Computed values

We ran HSE06 hybrid DFT on a (001) slab of orthorhombic ZrCuGe (space group Pnma) (film 14.6 angstroms in thickness) and found that its computed band gap Eg is 0.00 eV.